{"compound": "Cu2LaBaGe2", "space_group": "#164", "method": "r2SCAN", "orbital-resolved DOS at EF for Ba 5d (eV⁻¹ per Ba atom)": 0.20, "orbital-resolved DOS at EF for La 5d (eV⁻¹ per La atom)": 0.35, "orbital-resolved DOS at EF for La 4f (eV⁻¹ per La atom)": 0.072, "orbital-resolved DOS at EF for Cu 3d (eV⁻¹ per Cu atom)": 0.14, "orbital-resolved DOS at EF for Ge 4s (eV⁻¹ per Ge atom)": 0.010, "orbital-resolved DOS at EF for Ge 4p (eV⁻¹ per Ge atom)": 0.67}